Calculated properties

According to BEEF-vdW on rev-vdW-DF2 geometries, an ordered monolayer of the phosphonic acid C10H6F17O3P (R-PO(OH)2 → RPO3H* + H*, R = 1H,1H,2H,2H-perfluorodecyl, H* on a surface anion) on uncovered (110) surface of TiO<sub>2</sub> with the rutile structure (2.09 molecules per nm², 2 per cell) (remark: this kind of calculation missed its lab check; sensitive to the slab's thickness; such changes were mostly too negative) has a change in work function on coating (the step in the vacuum level, with no band bending) of -0.01 eV.